First-principles data

r2SCAN run on Al4ZnPt [I41/amd] finished: G = 50.9 GPa, E = 132 GPa, Poisson coefficient = 0.30, calculated density = 5.94 g/cm3, bulk modulus under hydrostatic loading = 108 GPa, Ranganathan–Ostoja-Starzewski anisotropy index = 0.34
r²SCAN+rVV10 run on SrSbAs [P21/m] finished: G = 25.9 GPa, E = 64.5 GPa, Poisson coefficient = 0.25, calculated density = 5.51 g/cm3, bulk modulus under hydrostatic loading = 41.5 GPa, Ranganathan–Ostoja-Starzewski anisotropy index = 0.51
r2SCAN run on YSb3O9 [Cmcm] finished: G = 55.4 GPa, E = 148 GPa, Poisson coefficient = 0.34, calculated density = 6.03 g/cm3, bulk modulus under hydrostatic loading = 152 GPa, Ranganathan–Ostoja-Starzewski anisotropy index = 5.9
r2SCAN run on In3CuBa2 [Cm] finished: G = 15.2 GPa, E = 39.5 GPa, Poisson coefficient = 0.30, calculated density = 6.26 g/cm3, bulk modulus under hydrostatic loading = 31.0 GPa, Ranganathan–Ostoja-Starzewski anisotropy index = 2.2
r2SCAN run on Y4CPS2 [P2/m] finished: G = 71.1 GPa, E = 172 GPa, Poisson coefficient = 0.21, calculated density = 4.66 g/cm3, bulk modulus under hydrostatic loading = 99.9 GPa, Ranganathan–Ostoja-Starzewski anisotropy index = 0.27
r²SCAN+rVV10 run on RhBa2P [R3m] finished: G = 5.9 GPa, E = 16.3 GPa, Poisson coefficient = 0.38, calculated density = 4.94 g/cm3, bulk modulus under hydrostatic loading = 19.8 GPa, Ranganathan–Ostoja-Starzewski anisotropy index = 18
r2SCAN run on DyLiGe [P-62m] finished: G = 52.2 GPa, E = 123 GPa, Poisson coefficient = 0.18, calculated density = 6.62 g/cm3, bulk modulus under hydrostatic loading = 64.3 GPa, Ranganathan–Ostoja-Starzewski anisotropy index = 0.24
r2SCAN run on PtZnTeO6 [P-31c] finished: G = 64.1 GPa, E = 168 GPa, Poisson coefficient = 0.31, calculated density = 7.91 g/cm3, bulk modulus under hydrostatic loading = 138 GPa, Ranganathan–Ostoja-Starzewski anisotropy index = 1.3
r2SCAN run on Pt7TaSr2P3 [I-4m2] finished: G = 43.8 GPa, E = 120 GPa, Poisson coefficient = 0.37, calculated density = 13.1 g/cm3, bulk modulus under hydrostatic loading = 154 GPa, Ranganathan–Ostoja-Starzewski anisotropy index = 1.7
r2SCAN run on CoFeGe4 [I4/mcm] finished: G = 60.6 GPa, E = 155 GPa, Poisson coefficient = 0.28, calculated density = 7.81 g/cm3, bulk modulus under hydrostatic loading = 117 GPa, Ranganathan–Ostoja-Starzewski anisotropy index = 1.1
r2SCAN run on Ca2GaAl3 [R-3m] finished: G = 45.3 GPa, E = 109 GPa, Poisson coefficient = 0.20, calculated density = 3.06 g/cm3, bulk modulus under hydrostatic loading = 60.2 GPa, Ranganathan–Ostoja-Starzewski anisotropy index = 0.00
r²SCAN+U run on TiMnBi2O6 [R3] finished: G = 26.5 GPa, E = 72.7 GPa, Poisson coefficient = 0.37, calculated density = 7.77 g/cm3, bulk modulus under hydrostatic loading = 86.9 GPa, Ranganathan–Ostoja-Starzewski anisotropy index = 7.1